Li4NiSeO6 [No. 5]; hybrid DFT (HSE06); computed band gap Eg: 3.88 eV
Sr6YFe(BO3)6 [No. 148]; hybrid DFT (HSE06); computed band gap Eg: 3.86 eV
K2NpI4Cl2 [No. 12]; hybrid DFT (HSE06); computed band gap Eg: 2.24 eV
AgTaBr6 [No. 12]; hybrid DFT (HSE06); computed band gap Eg: 1.81 eV